bare Ru(0001), P atom (bonded to 3 O and C) of intact adsorbed BuPO3H2, coverage 0.63 per nm² by r2SCAN+rVV10 -> minimum P–O bond length 1.50 Å, length of the longest phosphorus–oxygen bond 1.58 Å, P–C bond length 1.78 Å, vertical position with respect to the top non-H surface atom prior to adsorption 3.3 Å